## amorphous 1:2:1 indium-gallium-zinc oxide, In atom (neighbours O at 2.06, 2.12, 2.18, 2.31 and 2.63 Å; H at 1.76 Å; nearest metal Ga at 3.12 Å; 1.76 Å from the defect) at an O vacancy with two H 2.2 and 4.7 Å away (charge +2; as one H on metal and a hydroxyl; the missing O was bonded to 2 In, 1 Ga and 1 Zn; the metals nearest to the vacant site are Zn at 2.0 Å, Ga at 2.1 Å, In at 2.5 Å, In at 2.9 Å and Ga at 3.2 Å)
r²SCAN ΔSCF results
remark: not checked against measurements; a learned potential made the glass; without the cell's charged background, about 0.2 eV higher per unit of positive charge
In 3d core-level binding energy shift relative to the In average in the defect-free film: 0.09 eV

## reaction AlH3(N(CH3)3)* → AlH3* + N(CH3)3* on Al/Rh-terminated RhAl(110) precovered with 15.8 Al per nm², surface cell area 1.01 nm²
RPBE//rev-vdW-DF2 results
remark: the surface itself rearranges; an adsorbed state may be short-lived; the barrier may be too high, as the path starts above the reactants' lowest state
activation energy from the adsorbed reactant: 0.58 eV

## As2Se3 with an amorphous structure, reaction Se-Se + H2O → Se-OH + H-Se of one molecule with one Se-Se bond, typical homopolar bond of 2.37 Å, target Se with 1 Se and 1 As neighbours, departing Se with 1 Se and 1 As neighbours, making 101° with the bond
r²SCAN on r²SCAN+rVV10 geometries results
remark: barely checked against measurements; a learned potential made the glass; probably about 0.2 eV too low, to judge by coupled cluster on molecules
ETS (vs. free gas + empty glass): 1.63 eV
activation energy relative to the molecule's lowest-energy state next to the bond: 1.73 eV

## wurtzite aluminum nitride (P6_3mc, No. 186), boron–carbon complex (B_{Al}–C_{N}), charge 0, spin 1/2, about C1 symmetry, nucleus: Al with 3 N at 1.87 to 1.88 Å and 1 C at 2.10 Å, 2.1 Å from the atom with the most spin
HSE06 results
²⁷Al CQ: 10.8 MHz
asymmetry parameter η: 0.10
Voronoi atomic spin population ρ: 0.088 electrons
spin-up minus spin-down s occupation in the atom's PAW sphere: 0.008 electrons
site-projected net spin of p character (PAW sphere): 0.038 electrons
d-orbital spin population in the atom's PAW sphere: 0.013 electrons

## a-In-Ga-O (cation ratio In:Ga = 1:2), Ga atom (bonded to 4 O at 1.81 to 1.92 Å) (the lower in coupling of 2 such), melt-quench model no. 6, without defects
r²SCAN results
remark: such values missed their lab check; a learned potential made the glass
⁷¹Ga quadrupole coupling constant (C_Q): 19.5 MHz
electric field gradient asymmetry parameter: 0.35

## short-circuited Mo(110)/Hf0.5Zr0.5O2(001)/Mo(110) capacitor with a polar Pca2_1 film, 8-cation-plane ordered-alloy film, bcc Mo electrodes strained to the film's in-plane lattice, abrupt monodomain model, P referenced to cubic fluorite, P pointing up (bottom to top), one O interstitial between cation planes 3 and 4 counted from the bottom, 1 per 79 Å², charge-neutral supercell, layers numbered from the interface P points away from
r²SCAN+rVV10 results
remark: not checked against measurements
average Bader charge of the cations in cation plane 1: 2.45 e
average Bader charge of the cations in cation plane 2: 2.67 e
average Bader charge of the cations in cation plane 3: 2.67 e
average Bader charge of the cations in cation plane 4: 2.67 e
average Bader charge of the cations in cation plane 5: 2.67 e
average Bader charge of the cations in cation plane 6: 2.67 e

## reaction Pt(CH3)2(cod)* → Pt(cyclo[CH2CH2CHCHCH2CHCHCH])(CH3)2* + H* on Pt(111), cod: 1,5-cyclooctadiene
harmonic transition-state theory on RPBE//rev-vdW-DF2 results
remark: it probably has a faster way to split; the reactant is unbound in this method, so this means little
log10 of the rate constant of the forward reaction in s⁻¹ at 200 °C: 10.2
log10 of the rate constant of the forward reaction in s⁻¹ at 300 °C: 10.9
log10 of the rate constant of the forward reaction in s⁻¹ at 400 °C: 11.4

## first transition state in the aqueous cleavage of the Si-O bond of Si(NH2)3-OSiH3 (a cluster model of silicon oxynitride) by two HF, 3 further explicit waters, etchant at 1 mol/L, its parts already together, associative path; at this point: Si-F forms and H transfer
ωB97M-V/SMD//B3LYP-D4 results
Wiberg bond index of the Si–O bond to the leaving group: 0.75
central Si atomic charge (IAO): 1.82 e
leaving O atom charge (IAO): -1.00 e
Wiberg index of the developing Si···F bond: 0.08

## amorphous InGaZnO4 with 6.9 OH per nm², reaction O-H* + O-GaEt2* → (O)2GaEt* + C2H6 (later ligand exchange; following O-H* + GaEt3 → O-GaEt2* + C2H6; the grafted Ga is bonded to two O of the surface), 1.16 nm² cell
ωB97M-V//r²SCAN+rVV10 results
remark: not checked against measurements; includes a rearrangement after desorption; one patch of a glass that a learned potential made
energy needed to release the adsorbed product into the gas phase: -0.80 eV

## dimerized Si(100)-(2×1) slab with one Si–NH2 and one Si–H bond per dimer (all Si–NH2 on the same side of the row), band of the Si-N stretch of NH2 bonded to Hf and Si (one mode per cell) at the reacting site after the step N-H* + Hf(NEtMe)4 → N-Hf(NEtMe)3* + HNEtMe, cell area 1.2 nm²
r²SCAN+rVV10 results
remark: not checked against measurements; the product may have lower forms
infrared intensity I⊥ (per cell, field perpendicular to the surface plane): 21 km/mol

## beta-silicon nitride (P6_3/m, No. 176), iron-on-silicon substitution (Fe_{Si}), ground-state structure at each charge state q
r²SCAN results
remark: not checked against measurements
V_rel (q = -1, EF = VBM): 7.7 Å³
relaxation volume of the defect with charge -1, electron chemical potential at the CBM: 5.4 Å³

## zirconium disilicide (Cmcm, No. 63), one B atom captured by the Zr monovacancy, B with 3 Si and 1 Zr neighbours, host Si off its lattice sites, vacancy formation included, B from B2H6 releasing H2, μ_Zr from elemental Zr
PBEsol on rescaled r²SCAN geometries results
remark: not checked against measurements
energy of solution ΔE_sol (ZPE not included): 4.55 eV
zero-point-corrected dissolution energy (zero-point term from r²SCAN): 4.21 eV

## a-In-Zn-O (cation ratio In:Zn = 1:3), O atom (bonded to 4 Zn; 3.68 Å from the defect) at interstitial H (charge -1; as a hydroxyl; nearest metals Zn at 2.4 Å, Zn at 2.9 Å, In at 2.9 Å, Zn at 2.9 Å and In at 3.0 Å)
LAK on r²SCAN geometries results
remark: such values missed their lab check; a learned potential made the glass; it may ionize in a larger cell; metals trap two of the electrons, and in HSE06 such forms are almost never as stable as charge +1; includes a lasting rearrangement of the glass
NQCC C_Q for ¹⁷O: 2.49 MHz

## gas-phase dissociative electron attachment e⁻ + Sb(SiMe3)Cl2 → Sb(SiMe3)Cl + Cl⁻
CCSD(T)//ωB97X-D3(BJ) results
remark: not checked against measurements
0 K thermochemical threshold energy: -0.20 eV

## clean Mo(110), O atom (bonded to C and Hf, and to Mo of the surface; one of 3 alike) of intact adsorbed Hf(OiPr)4, θ = 0.65 nm⁻²
r²SCAN on r²SCAN+rVV10 geometries results
Bader atomic charge q(O) in the electronic ground state: -1.23 e
net Bader charge of the core-ionized oxygen atom, core-hole charge included: -0.76 e
increase in the adsorbate's Bader electron population with the core hole (an overestimate of the charge transfer): 0.56
full span of initial-state O 1s XPS shifts within the set of like atoms (highest − lowest): 0.32 eV

## clean Pd(111), C atom (bonded to H and 2 C, and to Pd of the surface) of intact adsorbed acetylacetone (enol), θ = 0.95 nm⁻²
RPBE ΔSCF on r²SCAN+rVV10 geometries results
remark: not checked against measurements
core-level C 1s binding-energy shift (relative to C bonded to H and 2 C in gaseous Hacac, after adding the adsorbate-free surface's work function): -0.84 eV

## an extra Na atom in amorphous Zr41Si11N48, relaxed from the largest voids, mean over sites
PBEsol on r²SCAN geometries results
remark: not checked against measurements; a learned potential made the glass
solution energy referenced to bulk Na: 0.19 eV

## gaseous CoCp(C2Me2), name: (2-butyne)(cyclopentadienyl)cobalt
binary-encounter-Bethe (BEB) theory on Hartree-Fock orbitals with an ωB97M-V threshold results
remark: not checked against measurements; its ionization threshold is unsure; a ground state's spin is unsure
maximum total electron ionization cross section σ_max: 23.1 Å²
electron impact energy at maximum σ_ion: 77 eV

## sapphire (alumina), carbon–gallium complex (C_{O}–Ga_{Al}), charge +3, spin 1/2, about C1 symmetry, nucleus: O with 3 Al at 1.82 to 1.96 Å and 1 Ga at 1.91 Å, 2.69 Å from the atom with the most spin
DD-PBE0 on HSE06 geometries results
a_iso(¹⁷O): -13.0 MHz
¹⁷O anisotropic HFCC A_aniso (A∥ = A_iso + 2A_aniso): -6.28 MHz
¹⁷O quadrupole coupling constant: 2.66 MHz
Voronoi atomic spin population ρ: 0.034 electrons

## Al3Sc (Pm-3m), randomly placed Ag atoms on Al sites, 12.0 per 100 lattice sites, or 16% of the Al sites
PBEsol results
crystal density: 4.01 g cm⁻³
volume change relative to the perfect crystal with the same number of lattice sites (uncertainty at least 0.5 percentage points): 0.8 %

## unsupported 6-cation-layer (010) slab cleaved from ferroelectric o-ZrO2 (Pca21), polar axis c, 2×1 cell, bare, doped with 2 N for O and 1 O vacancy per 54 Å² cell, dopants in the second cation layer
r²SCAN+rVV10 results
remark: not checked against measurements; the doped film is only metastable
average number of cation neighbors of N: 4
⟨d_bond⟩ of N: 2.155 angstrom
mean QTAIM charge of N: -1.71 e
d_min(N–V_O): 2.95 angstrom
distance between the two closest N atoms: 3.17 angstrom
shortest distance from O vacancy to N: 4.53 Å

## conversion of one Ni(CO)4(g) with 4 H2O2(g) to Ni(s), releasing 4 CO2(g) and 4 H2O(g)
r²SCAN+rVV10//rev-vdW-DF2 results
remark: this method missed its lab check, putting depositions too far uphill
ΔE_rxn (electronic): -14.54 eV
reaction Gibbs energy at 200 °C with all gaseous species at partial pressures of 1 bar: -16.09 eV
reaction Gibbs energy at 300 °C with all gaseous species at partial pressures of 1 bar: -16.40 eV
reaction Gibbs energy at 400 °C with all gaseous species at partial pressures of 1 bar: -16.71 eV

## bare wurtzite ZnO(10-10), ordered monolayer of the alcohol C8H18O (R-OH → RO* + H*, R = octyl, H* on a surface anion), 2.98 molecules per nm², 1 per cell
BEEF-vdW on rev-vdW-DF2 geometries results
remark: not checked against measurements
reaction energy per molecule relative to the uncoated surface and gas-phase molecules (negative = favorable): -1.58 eV

## aqueous-phase OH⁻-induced Zn–O cleavage of Zn(OH)(H2O)2–OSn(OH)3 (a cluster representing an oxide of In, Ga, Zn or Sn, such as IGZO or ITO), explicit solvation by 3 extra waters, 1 molar etchant, hydrolytic mechanism
LC-ωPBE-D3(BJ)/SMD//B3LYP-D4 results
remark: this method missed its lab check; includes the metal's uptake of water; the metal may hold too few waters; forms with a further bridge, which can be much lower, were left out
Gibbs energy of the transition state relative to the separated reactants (Zn-O forms and Zn-O breaks, 25 °C): -78.1 kJ/mol
product-complex free energy at 25 °C, referenced to the free reactants: -104.6 kJ/mol

## La/V co-substituted Pca2₁ HfO2 (La on 9.38% of cation sites, V on 9.38% of cation sites), zero pressure, one Hf26La3V3O64 SQS
HSE06 on r²SCAN+rVV10 geometries results
remark: not checked against measurements; the polar phase is strongly distorted
computed energy gap (counting any defect levels): 3.45 eV

## protolytic elimination of HF from Pt(OH)F5 + H2O to form Pt(OH)2F4 in the gas phase
CCSD(T)//ωB97X-D3(BJ) results
remark: the same calculation in ωB97M-V missed its lab check on activation energies; strong spin-orbit coupling is left out; its basis overbinds saddles with such heavy atoms, so the barrier is probably too low
TS enthalpy at 298 K vs. separated reactants (triplet path, step 1 of 2): 22.4 kJ/mol

## bare hexagonal La2O3(0001), C atom (bonded to 3 H and C; one of 2 alike) of intact adsorbed acetylacetone (enol), coverage 0.83 per nm²
PBEsol ΔSCF on r²SCAN+rVV10 geometries results
remark: its lab check passed, but had no case like this; at best metastable, as a reacted form is lower; a little less sure, as it converged slowly
binding energy Eb of the carbon 1s level with respect to the vacuum level of the surface without adsorbates (calibrated to one measured line): 289.44 eV

## Ca/Zr co-substituted wurtzite AlN with cation-site fractions of 8.33% Ca and 8.33% Zr, (0001) film, +3% biaxial strain, Al40Ca4Zr4N48 SQS cell, homogeneous polarization switching via the h-BN-like structure
r²SCAN results
remark: not checked against measurements
energy barrier to polarisation reversal, ΔEb: 190.0 meV per formula unit
energy of the polarization-reversed state with respect to the starting state, for a fixed dopant arrangement: 9.1 meV per formula unit
ferroelectric polarization Ps along c, half of the total reversal 2P_s: 106.0 μC/cm2

## interstitial-type H defect near the boundary of non-crystalline Al2O3 on non-crystalline Si3N4, 2.3 Å inside a-Si3N4 from interface 2, coordinated by 1 N (q = +1) or by 1 Al and 1 Si (q = -1)
r²SCAN results
remark: one site in one model; a metastable level in HSE06; the H stays a proton, with its electrons on the stack's own atoms; the same calculation in HSE06 missed its lab check
+1/0 CTL referenced to the VBM of amorphous Si3N4: 3.02 eV

## single Sn adatom on a WSe2 monolayer
transition-state theory on rev-vdW-DF2 with r²SCAN+rVV10's prefactor results
remark: the same calculation in r2SCAN+rVV10 missed its lab check on barriers
Γ_hop per path in the easiest direction at 25 °C: 1.4e+07 s⁻¹
Γ_hop per path in the easiest direction at 100 °C: 1.1e+08 s⁻¹
Γ_hop per path in the easiest direction at 250 °C: 1.1e+09 s⁻¹
Γ_hop per path in the easiest direction at 400 °C: 4.1e+09 s⁻¹

## α-quartz silica, sulfur–zirconium complex (S_{O}–Zr_{Si}), total spin moment of 0 μB in the +2 charge state and 1 μB in the +1 charge state, with a metastable structure in the +2 charge state
HSE06 results
remark: it has rearranged away from the named sites; a lower electronic state was found; one vibration describes it poorly; such values missed their lab check
Huang–Rhys factor S for relaxation in charge state +2 from the geometry of charge state +1: 49
effective mode energy in charge state +2, one-dimensional +2/+1 configuration coordinate: 40 meV
Huang–Rhys factor S for relaxation in charge state +1 from the geometry of charge state +2: 160
effective mode energy in charge state +1, one-dimensional +2/+1 configuration coordinate: 20 meV
FWHM at 0 K of the luminescence from electron capture by a centre of charge +2: 0.77 eV

## platinum dialuminide (Fm-3m, No. 225), substrate-free layer, 0.42 nm thick, parallel to the (110) plane, number of atomic layers N = 2
RPBE on rescaled r²SCAN geometries results
remark: not checked against measurements
E − E_bulk per atom at 0 K: 0.659 eV atom⁻¹
effective surface energy γ_eff at 0 K (excess energy per nominal area): 1.25 J/m^2